When oxygen vacancy (V_O) in amorphous InGaZnO4 quenched at 270 K/ps (averaged over O sites with 2 In + 1 Zn neighbours) is calculated with DFT-r2SCAN (remark: a learned potential made the glass; not checked against measurements), the relative site energy versus the average O site (q = +2) is -0.06 eV.

When the gas-phase dissociation SbCl3(PH3) → SbCl3 + PH3 is calculated with PBE0-D3(BJ)//ωB97X-D3(BJ) (remark: not checked against measurements), the energy required to break the bond at T = 0 K is 0.21 eV.

We ran PBE0-D3(BJ) on the gas-phase reaction PH3 + NH3 → PH2(NH2) + H2 (remark: not checked against measurements) and found that its molar enthalpy of reaction, Δ_rH_m, at 298 K is 41.6 kJ/mol and its reaction entropy at 298 K and 1 bar is -13 J/(mol K).

We ran rev-vdW-DF2 on BH3 adsorbed on Mo(110) with an Cl precoverage of 5.3 nm⁻² (1.12 nm² of surface per periodic cell) (remark: this method missed its lab check on clean surfaces) and found that its adsorption energy E_ads (negative = bound) is -2.37 eV and its shift in adsorption energy vs. the clean surface (positive if weaker) is 0.60 eV.